Computed values

Within PBE, Hg1 Sr3 in Fm-3m, #225 (remark: doubtful) is found to have a volume of 41 Å³ per atom.
gallium sesquioxide in Pbcn, #60 (under biaxial strain of +1.2% in the (001) plane) was studied in PBEsol, where its hole mass (harmonic mean over directions) equals 1.592 m_e, its energy relative to the unstrained cell equals 3.151 meV/atom and its mean in-plane stress, positive in tension equals 4.695 GPa.
Within PET-MAD-S 1.6+D3(BJ) (machine-learned potential), Al3 B2 N6 Sc1 in P1, #1 is found to have a volume of 9 Å³ per atom.
Within PBE, a sheet of HgZnCl4 (+1.5% uniaxial strain in its plane, at right angles to a shortest lattice vector) is found to have an ionization potential of 7.5 eV.
Within PBEsol, PbFe2TiO6 in R3 (+0.5% biaxial strain in the (0001) plane) is found to have a net magnetic moment of 0.0 μB per atom.
Mn2 Sb2 Te5 in P-3m1, #164 was studied in PBE+D3(BJ), where its net magnetic moment equals 1.1 μB per atom.
Within PBE+D3(BJ), Al2 Br1 Cl2 P1 in P2/m, #10 is found to have a lattice constant a of 6.674 Å, a lattice constant b of 3.746 Å, a lattice constant c of 12.85 Å, a density of 2.477 g/cm³, a mean distance to the nearest neighbour of 2.263 Å and a β of the conventional cell of 100.3 °.
Within r2SCAN, LiAg7 in Fm-3m (+1.6% uniaxial strain along [110]) is found to have a density of states within about 0.2 eV of the Fermi level of 0.256 states/eV per atom.